First-principles data

am-InGaZnO4, O atom (bonded to 1 Ga and 2 Zn at 1.81 to 2.00 Å), defect-free, quenched sample 7; LAK on r2SCAN geometries (remark: such values missed their lab check; a learned potential made the glass); ¹⁷O quadrupolar coupling constant C_Q: 3.88 MHz
amorphous multicomponent oxide with In, Ga and Zn cations in a mole ratio of 10:1:1, O atom (bonded to 4 In; 2.92 Å from the defect) (the lower in coupling of 2 such) at an O vacancy holding two H (charge +2; as one H on metal and a hydroxyl; the missing O was bonded to 4 In; nearest metals In at 2.1 Å, In at 2.2 Å, In at 2.3 Å, In at 2.3 Å and In at 3.4 Å); LAK on r2SCAN geometries (remark: such values missed their lab check; a learned potential made the glass); ¹⁷O quadrupolar coupling constant C_Q: 1.15 MHz